Computed values

Within rev-vdW-DF2//r²SCAN+rVV10, the reaction Mg-O-H* + ZrCl4 → Mg-O-ZrCl3* + HCl (next cycle's ligand exchange; following O-H* + MgCp2 → O-Mg(C5H5)* + CpH and then O-Mg(C5H5)* + H2O → O-Mg(OH)* + CpH; the grafted Mg is bonded to two O and one OH of the surface) on SiO2(101) (α-cristobalite, 4.9 single silanols/nm²) (1.63 nm² surface cell) (remark: not checked against measurements; includes a rearrangement of the surface; other bonds change too; the reference surface relaxed to a lower form; the starting fragment isn't quite the equation's; the surface rearranged as it relaxed) is found to have an adsorption energy before reaction (negative if bound) of -1.94 eV. Within HSE06-D3(BJ)//r²SCAN+rVV10 with a ωB97M-V cluster correction, the etch step (*Ge)GeF3 + H2O(g) → *GeH + GeF3(OH)(g) (H2O breaking the last Ge-Ge back bond; once the site has reacted with 2 F2) on Ge(100)-(2×1), with one F on each dimer atom (1.28 nm² cell) (remark: not checked against measurements) is found to have an adsorption energy before reaction (negative if bound) of -0.86 eV.